compound  symmetry  method  result
SnV₃  #63  r2SCAN meta-GGA  unscreened plasma energy of free electrons 2.89 eV; least unscreened plasma energy over polarisations 2.60 eV; lowest plasmon 18.98 eV; sunlight absorbed by an opaque piece 44 %; daylight through a 10 nm film 20 %; width of hyperbolic range 0.00 eV
MnO2  R-3m  r2SCAN+U+rVV10 shifted to the HSE06 gap  onset of direct absorption at 1 per μm 3.48 eV; computed onset above band gap 0.18 eV; onset of direct absorption at 10 per μm 3.79 eV; direct absorption at 589 nm 0.00 per μm; efficiency of an ideal solar cell 0.5 μm thick by direct absorption 1.3 %
Al₂Ba₃GeSi  #44  r2SCAN meta-GGA  volume 31.9 Å³ per atom
SnGeSb₂  #166  r2SCAN+rVV10  field gradient Vzz (Sn) -1.11 ×10²¹ V/m²; field gradient's asymmetry (Sn) 0.00; field gradient Vzz (Ge) 0.19 ×10²¹ V/m²; field gradient's asymmetry (Ge) 0.00; quadrupole coupling size (Ge) 0.913 MHz; highest NQR line (Ge) 0.152 MHz
RhNiRbS₃  #11  r2SCAN meta-GGA  energy above hull 50 meV/atom; cohesive energy 4.05 eV/atom; density 4.49 g/cm³
In₂NiSe₄  #1  r2SCAN+rVV10  energy above hull 51 meV/atom; cohesive energy 3.53 eV/atom; density 5.51 g/cm³
C₁₂H₁₂CuN₄O₄  #15  r2SCAN+rVV10  elastic constant (C44) 13.4 GPa; elastic constant (C55) 13.6 GPa; elastic constant (C66) 5.8 GPa; elastic constant (C15) -3.8 GPa; elastic constant (C25) -7.1 GPa; elastic constant (C35) 0.9 GPa
Na2PbNpF8  Pmmm  r2SCAN+U  volume 14.9 Å³ per atom